First-principles data

am-InGaZnO4, O atom (bonded to 1 In and 3 Zn at 1.89 to 2.29 Å), sample 3, generated by quenching, no defect introduced by LAK on r²SCAN geometries (remark: such values missed their lab check; a learned potential made the glass) -> ¹⁷O NMR quadrupolar coupling parameter C_Q 1.42 MHz